First-principles data

Calculations on Fe2Co (No. 139) with DFT (r2SCAN) yield a magnetic moment of 2.48 μB per atom.

Calculations on Mg2ZrO4 (No. 12) with HISS+SOC yield a calculated E_g^dir of 6.448 eV.